First-principles data

At the DFT-r2SCAN level, the point defect Niᵢ in monoclinic hafnium(IV) oxide (total magnetization (μB): 0 for q = 0, 1 for q = -1) (remark: one charge is never the lowest (negative U); one charge would lose its carrier to a band; such energies were too low in their lab check) shows a vertical photoionization energy (electron release from charge -1) of 1.02 eV.
According to rev-vdW-DF2, the reaction Ni(CO)2* → Ni(CO)* + CO* on Al-terminated NiAl(100) (remark: this method puts whole depositions too far uphill) has a reaction energy (each species adsorbed separately) of -0.27 eV.
According to binary-encounter-Bethe (BEB) theory on Hartree-Fock orbitals with an ωB97M-V threshold, gaseous B(iPr)3 (name: triisopropylborane) (remark: not checked against measurements) has a total electron-impact ionization cross section at 10 eV of 0.147 Å², a total electron-impact ionization cross section at 12 eV of 0.735 Å², a total electron-impact ionization cross section at 15 eV of 2.72 Å², a total electron-impact ionization cross section at 20 eV of 8.59 Å², a total electron-impact ionization cross section at 30 eV of 17.4 Å² and a total electron-impact ionization cross section at 50 eV of 24.8 Å².
According to PBEsol ΔSCF on r²SCAN+rVV10 geometries, a C atom (in C6H18HfN3; bonded to 3 H and N; one of 6 alike) of the adsorbed product of the step Hf(NMe2)4 → Hf(NMe2)3* + NMe2* on bare InAs(110) (coverage 0.64 per nm²) (remark: its lab check passed, but had no case like this; the product may have lower forms) has a core-level C 1s binding energy (from the vacuum level of the adsorbate-free surface, calibrated to one measured line) of 290.32 eV.
At the RPBE//r²SCAN+rVV10 level, the reaction HF(g) → HF(surface, split or whole) on NH₂/H-terminated GaN(10-10) (NH₂ on every top Ga, H on every top N) with 8.1 HF nm⁻² adsorbed (0.99 nm² supercell) (remark: not checked against measurements) shows a mean reaction energy (from zero up to this coverage) of -0.93 eV and a mean reaction energy (from 6.1 per nm² up to this coverage) of -0.77 eV.
According to DD-r²SCAN, the (Hf_La–F_O) defect complex in hexagonal lanthanum sesquioxide [P-3m1] (most stable geometry for each charge state) (remark: not checked against measurements) has a relaxation volume (charge +2, Fermi level at the valence band top) of -6.4 Å³, a relaxation volume (charge +2, Fermi level at the conduction band bottom) of -5.4 Å³, a slope of the formation energy with tensile biaxial strain in the (001) plane (charge +2, Fermi level at the valence band top) of 99 meV/%, a slope of the formation energy with tensile strain under uniaxial stress along [100] (charge +2, Fermi level at the valence band top, minimum over orientations) of 0 meV/% and a slope of the formation energy with tensile strain under uniaxial stress along [100] (charge +2, Fermi level at the valence band top, maximum over orientations) of 57 meV/%.
According to harmonic transition-state theory on rev-vdW-DF2, the reaction Rh(EtCp)* + O* → Rh(cyclo[C(CHCH3)CHCHCHCH])* + OH* on Rh(100) (remark: this method missed its lab check on barriers; an adsorbate's ring lies on the surface, and has nearly left its metal; the barrier may be too low, as DFT didn't follow the whole path) has a log10 of the backward rate constant in s⁻¹ (300 °C, per site at unit coverages) of 0.5.
According to optB88-vdW//rev-vdW-DF2, Si(ads) on Ru(0001) predosed with Si to 11.8 atoms per nm² (supercell area of 1.02 nm²) (remark: the same calculation in rev-vdW-DF2 missed its lab check on clean surfaces; the layer has a lower arrangement that the search missed) has a formation energy (against SiH4(g) and H2(g)) of -0.62 eV and a change in adsorption energy from the clean surface (positive if weaker) of 0.51 eV.
At the BEEF-vdW on rev-vdW-DF2 geometries level, an ordered monolayer of the sulfonic acid C10H5F17O3S (R-SO3H → RSO3* + H*, R = 1H,1H,2H,2H-perfluorodecyl, H* on a surface anion) on bare α-Al2O3(1-102) (remark: not checked against measurements; a small difference, which magnifies errors) shows a reaction energy per added molecule (on going from 2.05 to 2.74 per nm², negative if favourable) of -4.0 eV and a reaction energy per added molecule (on going from 2.74 to 3.08 per nm², negative if favourable) of -4.1 eV.
According to r²SCAN+rVV10//rev-vdW-DF2, the elementary step IrH(PF₃)₄* → IrH(PF₃)₃* + PF₃* over Ir(111) in the presence of 5.6 preadsorbed CO species per nm² (supercell area of 1.61 nm²) (remark: this method puts whole depositions too far uphill; an adsorbed state may be short-lived) has a reaction energy (each species adsorbed separately) of -3.47 eV.
According to HSE06 + one-dimensional multiphonon theory, the point defect Al_C in 4H-carborundum [P6₃mc] (hexagonal C site, spin moment 1 μB in charge state 0 and 0 μB in charge state -1, metastable in charge state -1) (remark: the same atoms are lower as another defect; other routes probably dominate; such values missed their lab check badly, and real capture can be far faster) has a direct multiphonon capture cross-section at 300 K (electron capture at charge 0) of 6.5e-20 cm², a direct multiphonon capture cross-section at 150 K (electron capture at charge 0) of 5.6e-20 cm², a direct multiphonon capture cross-section at 450 K (electron capture at charge 0) of 1.1e-19 cm², a direct multiphonon capture coefficient at 300 K (electron capture at charge 0) of 1.3e-12 cm³/s and an activation energy of the capture cross-section near 300 K (electron capture at charge 0) of 0.02 eV.
According to RPBE//rev-vdW-DF2, the reaction SiH₂Cl₂* → SiH₂Cl* + Cl* on Ni/Si-terminated NiSi(111) precovered with 1.9 (EtCp) per nm² (supercell area of 1.54 nm²) (remark: only an estimate, as no saddle converged; the clean surface's cell may differ in width; the clean surface's value is doubtful; it binds differently on the clean surface) has an energy of the transition state less that on the clean surface, both relative to the gas of -0.24 eV.
According to DFT-HSE06, O on N's site next to O on N's site in h-BN [P63/mmc] (at the measured lattice, charge -1, spin 1/2, about C1 symmetry, nucleus: B with 1 O at 1.40 Å and 2 N at 1.46 to 1.50 Å, 2.14 Å from the atom with the most spin) (remark: in a test radical the isotropic part was over 25% off the all-electron value) has a principal ¹¹B hyperfine value (smallest in size) of -0.99 MHz, a principal ¹¹B hyperfine value (middle in size) of -2.92 MHz, a principal ¹¹B hyperfine value (largest in size) of 18.6 MHz and a core-polarization part of the isotropic ¹¹B hyperfine coupling of -9.63 MHz.
At the DFT-HSE06 level, vacancy–substitutional complex V_Te–Co_Mo in a freestanding 2H-MoTe₂ sheet (remark: such sites, shapes and spins missed their lab check) shows a distance from the Co atom to its nearest neighbour, Te (charge -1) of 2.50 Å, a Bader charge of the Co atom (charge -1) of 0.26 e, a distance from the Co atom to its nearest neighbour, Te (charge -2) of 2.50 Å and a Bader charge of the Co atom (charge -2) of 0.12 e.
According to r²SCAN+rVV10, the short-circuited MoN/wz-Zn₀.₆₇Mg₀.₃₃O/MoN heterostructure (N-terminated electrodes, all layers (0001)-oriented) (monodomain layer 8 cation planes thick, lower-fraction cation ordered into zigzag chains, abrupt junctions, MoN (NiAs prototype) strained to be commensurate with the layer) (remark: not checked against measurements) has a lower principal strain of the electrode to fit the film (positive if tensile) of -1.7 % and a higher principal strain of the electrode to fit the film (positive if tensile) of -1.7 %.
At the r²SCAN-D4//ωB97X-D3(BJ) level, the gas-phase dissociative ionization e⁻ + Cr(CO)4(SMe2) → Cr(CO)3(SMe2)⁺ + CO + 2 e⁻ (remark: not checked against measurements; a ground state's spin is unsure) shows a thermochemical threshold energy at 0 K of 8.70 eV.
At the r²SCAN on HSE06 geometries level, the (Hᵢ–Sc_Hf) defect complex in HfZrO₄ (hafnium zirconate) [Pc] (polar orthorhombic phase, Hf and Zr in alternate (001) planes, charge +1, spin 1/2, about C1 symmetry, nucleus: Sc with 7 O at 2.05 to 2.32 Å and 1 H at 2.28 Å, part of the defect, 2.15 Å from the atom with the most spin) (remark: transition-metal guests' couplings missed their lab check) shows an isotropic ⁴⁵Sc hyperfine coupling a of -17.3 MHz and an axial ⁴⁵Sc hyperfine coupling b (A∥ = a + 2b) of -0.29 MHz.
At the DFT-r2SCAN level, the (Ca_Al–C_N) defect complex in 2H-aluminium nitride (most stable geometry for each charge state) (remark: the pair may not be bound; not checked against measurements) shows a transition level above valence band (-1/-2) of 2.80 eV, a pressure coefficient of the transition level's height above the valence band (-1/-2) of 7 meV/GPa and a pressure coefficient of the transition level's depth below the conduction band (-1/-2) of 35 meV/GPa.
According to HSE06-D3(BJ)//r²SCAN+rVV10 with a ωB97M-V cluster correction, the etch step (*O)2SiF2 + HCl(g) + NH3(g) → (*O)SiClF2 + *OH + NH3(g) (HCl breaking the Si-O back bond, with NH3 as the proton's relay; once the site has reacted with 1 HF) on α-cristobalite SiO₂(101) slab terminated by 4.9 single Si–OH groups per nm² of surface (cell area 1.63 nm²) (remark: r2SCAN+rVV10 missed its lab check on barriers; a higher saddle may lie on the way; the saddle covers only a later part of the step) has a transition-state energy (relative to the separated reactants) of -0.37 eV.
At the HSE06 ΔSCF on r²SCAN+rVV10 geometries level, a Si atom (bonded to 2 H and 2 Cl, and to 2 N of the surface) of intact adsorbed SiH2Cl2 on (10-10) surface of β-Si₃N₄ with NH₂ and NH coverages of 4.5 and 4.5 nm⁻² (areal coverage of 0.76 per square nanometer) (remark: its lab check passed, but had no case like this) shows a core-level Si 2p3/2 binding energy (from the vacuum level of the adsorbate-free surface, calibrated to one measured line) of 105.48 eV and a core-level Si 2p3/2 binding-energy shift (relative to the substrate's own line) of -0.11 eV.
At the DFT-HSE06 level, the (Ti_Zr–N_O) defect complex in m-zirconium(IV) oxide (net charge 0, electron spin 1/2, host O site with 3 bonds to Zr averaging 2.09 Å, symmetry close to C1) (remark: this charge is never the stable one) shows a net spin on all the N atoms of 0.86 electrons, a net spin on all the O atoms of 0.17 electrons, a net spin on all the Ti atoms of -0.03 electrons and a net spin on all the Zr atoms of 0.00 electrons.
According to DD-PBE0 on HSE06 geometries, the point defect Os_In in bixbyite diindium trioxide (charge +1, spin 1, on the In site with 6 O at a mean 2.18 Å, about Ci symmetry, nucleus: O with 1 Os at 1.99 Å and 3 In at 2.22 to 2.29 Å, 1.99 Å from the atom with the most spin, mean of 2 alike) has an isotropic ¹⁷O hyperfine coupling a of -1.99 MHz, an axial ¹⁷O hyperfine coupling b (A∥ = a + 2b) of 4.20 MHz, a quadrupole coupling eQVzz/h of ¹⁷O of -2.86 MHz and a net spin on the atom (in its Voronoi cell) of 0.104 electrons.
According to TASK on r²SCAN geometries, Si3Ge (P-4m2) with B on 0.521% of the Si sites (1.9×10²⁰ cm⁻³) (ordered alloy, periodic array of neutral dopants, site beside 4 Si, at the undoped r2SCAN lattice, site symmetry -42m, no spin-orbit coupling) (remark: the same calculation in HSE06 missed its lab check; another form is close in energy, and other methods may prefer it) has a calculated change in the band gap on doping (between the host-like band edges) of -0.020 eV.
At the PBE0-D3(BJ)//ωB97X-D3(BJ) level, the reactant complex of the gas-phase abstraction Si(OCH3)4 + Cl → Si(OCH2)(OCH3)3 + HCl (doublet) (remark: not checked against measurements) shows an enthalpy at 298 K relative to the separated reactants of -31.8 kJ/mol.
According to HISS, amorphous indium gallium zinc oxide (In:Ga:Zn = 10:1:1 in atomic ratio) with interstitial hydrogen (simulation cell of 177 atoms, sample ID 7, Fermi level at the conduction band bottom, energies vs. ½H₂) (remark: a learned potential made the glass; not checked against measurements; includes a lasting rearrangement of the glass) has a formation energy at the most stable site (charge -1, as a hydroxyl beside two trapped electrons) of -0.59 eV.
According to PBE0-D3(BJ)/SMD//B3LYP-D4, the aqueous cleavage of the Si-O bond of Si-OH at a corner of the cube Si8O12, whose other corners bear H (a cluster model of SiO2) by water (associative mechanism, in pure water, 3 extra water molecules treated explicitly) (remark: this method missed its lab check) has a Gibbs energy barrier at 25 °C (largest rise from the reactants or any minimum reached first) of 91.8 kJ/mol and a log10 of the Eyring rate per bond in s⁻¹ (25 °C, in pure water) of -3.3.
At the DFT-r2SCAN level, the (Zn_Ga–Si_Ga) defect complex in beta-gallium sesquioxide [C2/m] (charge +1, at a 4-fold site of Ga, C1 symmetry, atom: the defect's Si, with 4 O as neighbours) shows a single-atom (Einstein) wavenumber (stiffest axis, with all other atoms held) of 670 cm-1, a single-atom (Einstein) wavenumber (middle axis, with all other atoms held) of 625 cm-1 and a single-atom (Einstein) wavenumber (softest axis, with all other atoms held) of 602 cm-1.
At the TASK on r²SCAN+rVV10 geometries level, a shorted capacitor of polar (Pca21) Hf0.5Zr0.5O2 (001) between O-ended IrO2(100) electrodes (8 cation planes thick, ordered alloy, rutile IrO2 strained to fit the film, abrupt single-domain model, polarization counted from cubic fluorite, with 1/2 N added for each outermost cation at its top interface, polarized toward the top interface) (remark: not checked against measurements; the reference film became distorted at an interface) shows a shift of the top interface's electron barrier from the stoichiometric interface's of 1.00 eV.
According to PW6B95-D3(BJ)//ωB97X-D3(BJ), gaseous RhO(hfac)(CO)2 (hfac: hexafluoroacetylacetonate) (remark: a species has a lower, rearranged form) has an energy of the singlet relative to the triplet of 12.6 kJ/mol.
According to DFT-r2SCAN, an O atom (neighbours Ga at 1.93 Å (which has 4 O), Zn at 1.97 Å (4 O), Zn at 1.99 Å (3 O), In at 2.16 Å (5 O); 2.54 Å from the defect) at an O vacancy (charge +2; the missing O was bonded to 1 Ga and 3 Zn; nearest metals Zn at 2.0 Å, Zn at 2.5 Å, Zn at 2.8 Å, Zn at 2.8 Å and Ga at 3.0 Å) in amorphous In-Ga-Zn oxide (In:Ga:Zn = 1:3:6) (remark: not checked against measurements; a learned potential made the glass; includes a lasting rearrangement of the glass; without the cell's charged background, about 0.2 eV higher per unit of positive charge; with the core hole its sign may differ) has an initial-state O 1s binding-energy shift (relative to its element's mean in the defect-free film) of 1.20 eV and an initial-state O 1s binding-energy shift (relative to the same atom without the defect) of 0.52 eV.
At the r²SCAN+rVV10 level, initially bare a-InGaZnO₄ after replacement of 3.4 O/nm² with F (2 F per O replaced) (1.16 nm² supercell) (remark: a rebuilt layer, which a real surface needn't reach; from a provisional projection; one patch of a glass that a learned potential made) shows a mean F-Zn ICOHP (added F bonded to 2 Zn) of -1.69 eV and a mean F-Zn bond order ICOBI (added F bonded to 2 Zn) of 0.19.
According to optB86b-vdW on r²SCAN geometries, the point defect Hf_Ta in TaSi₂ (tantalum disilicide) [P6₂22] (remark: not checked against measurements) has a solution energy (against bulk Hf and bulk Ta) of -0.16 eV.